hydroxylated α-cristobalite SiO2(101) with 4.9 single silanols per nm², reaction O-SiH(NMe2)2* + O3 → O-Si(NMe2)2(OOOH)* (oxidant's insertion; following O-H* + SiH(NMe2)3 → O-SiH(NMe2)2* + HNMe2; the grafted Si is bonded to one O of the surface), 1.63 nm² cell
functional: transition-state theory on rev-vdW-DF2//r2SCAN+rVV10
remark: not checked against measurements; one determinant describes ozone poorly
log10 of the rate constant in s⁻¹ from the adsorbed state at 300 °C: 10.4
log10 of the rate constant in s⁻¹ from the adsorbed state at 400 °C: 11.0

otherwise passivated Si(110):H surface, reaction AsH2* + H* → AsH* + H2(g) (elimination from an adsorbed fragment; the group's H leaves with the other site's H) at two bonded surface atoms (Si-AsH2 and Si-H), 1.25 nm² cell
functional: transition-state theory on HSE06-D3(BJ)//r2SCAN+rVV10
remark: not checked against measurements; a spin crossing wasn't calculated
log10 of the barrier-crossing rate constant (k in s⁻¹) at 400 °C: -1.5
log10 of the barrier-crossing rate constant (k in s⁻¹) at 600 °C: 2.1
log10 of the barrier-crossing rate constant (k in s⁻¹) at 800 °C: 4.4
log10 of the barrier-crossing rate constant (k in s⁻¹) at 1000 °C: 5.9

strained Si(001)-2x1:Cl (+1.5% in-plane, negative for compression), reaction Ge (second layer) + Si (top layer) → Ge (top layer) + Si (second layer) (direct exchange between the top two layers; the two bonded atoms swap places directly, with no adatom or vacancy to help), 2.44 nm² cell
functional: transition-state theory on rev-vdW-DF2//r2SCAN+rVV10
remark: not checked against measurements
log10(k/s⁻¹) at 400 °C: -8.5
log10(k/s⁻¹) at 600 °C: -3.4
log10(k/s⁻¹) at 800 °C: -0.2
log10(k/s⁻¹) at 1000 °C: 2.0